Co at the fcc Cu Σ9 (221)[1-10] symmetric tilt GB (substitutional at a Cu site 0.5 Å from the GB plane, one solute per 0.77 nm²) was studied in DFT (r2SCAN) (remark: this method missed its lab check), where its E_seg relative to a substitutional site in bulk Cu (negative if bound) equals 0.09 eV.